a parallel bilayer of BN midway between Ab Bc and Ab Ca stacking (sites lettered from the bottom, anions in capitals, in an applied vertical field D/ε0, positive upward, atoms held fixed) was studied in DFT (LDA) (remark: not checked against measurements), where its energy relative to Ab Bc stacking at -2 V/nm equals 3.75 meV per unit cell, its energy relative to Ab Bc stacking at -1 V/nm equals 4.20 meV per unit cell, its energy relative to Ab Bc stacking at -0.4 V/nm equals 4.47 meV per unit cell, its energy relative to Ab Bc stacking at 0 V/nm equals 4.65 meV per unit cell, its energy relative to Ab Bc stacking at 0.4 V/nm equals 4.83 meV per unit cell and its energy relative to Ab Bc stacking at 1 V/nm equals 5.10 meV per unit cell.